Calculated properties

formula, symmetry, system, theory, remark, result
(0 1 0) PdK₂S₂ surface, Cmc2₁, 17.2 Å film, DFT-LDA, doubtful: it includes the strain energy of another functional's geometry, surface energy 0.58 J/m²
CrSCl, P3m1, "sheet, 2 layers", rVV10, -, net magnetic moment 1.00 μB per atom
ZrHfAsP, P-3m1, -, DFT (PBEsol), without LO-TO splitting, highest zone-center phonon frequency 395 cm⁻¹
AgMgCl₃, P-31m, "Al incorporated on the Mg sublattice, 1 in 6", HSE06 hybrid DFT, -, calculated widest gap near the Fermi level 4.183 eV; calculated gap between filled and empty levels 0.000 eV
Hg3ZnSe2Te2, R3m, "neutral Hg vacancy (site 3 of 3), 32-atom cell, from the pure elements", r²SCAN+D3(BJ), doubtful, formation energy 1.06 eV
MoSnSe₄, Cm, "2D sheet, 1 layer", r2SCAN meta-GGA, -, work function 5.56 eV
(0 0 1) Pb₃SeTe₂ surface, P4/nmm, 18.8 Å film, HSE06 hybrid DFT, -, electron affinity 3.59 eV
Nb₁₀Si₆C, P-31m, -, DFT-LDA, -, density of states within about 0.4 eV of the Fermi level 0.482 states/eV per atom
2H-AgNiO2, P63/mmc, "neutral O vacancy, 32-atom cell", DFT (PBEsol), doubtful: the cell isn't fully relaxed, density of states within about 0.4 eV of the Fermi level 0.481 states/eV per atom; spin polarisation near the Fermi level 3.04 %; net spin moment of the cell 2.434 μB; largest spin moment on one atom 1.007 μB
Sc₄Mg₅Ca, P4/mmm, "neutral vacancy on the Mg sublattice (site 3 of 3), 40-atom cell, from the pure elements", OFR2, doubtful: it includes the strain energy of another functional's geometry, formation energy 1.94 eV
Fe₅Hf, F-43m, -, r2SCAN meta-GGA, -, density of states within about 0.4 eV of the Fermi level 0.396 states/eV per atom; spin polarisation near the Fermi level -19.29 %; largest spin moment on one atom 3.038 μB
(1 1 0) Fe₅Ti₄Zr surface, P4/mmm, 6.3 Å film, DFT (PBEsol), -, net magnetic moment 0.22 μB per atom